{"compound": "unsupported 6-cation-layer (111) slab cleaved from ferroelectric o-Hf0.5Zr0.5O2 (Pca21)", "system": "polar axis c, Hf and Zr in alternate planes, with 1 × (OH⁻ added on the positive face and H⁺ added on the negative face), doped with 1 Si for Hf per 45 Å² cell, dopants in the outermost cation layer at the polarization's positive face", "method": "r²SCAN+rVV10", "remark": "this method missed its lab check", "E_seg(Si) relative to a mid-film site (negative means segregation is preferred) [eV per Si]": -1.432}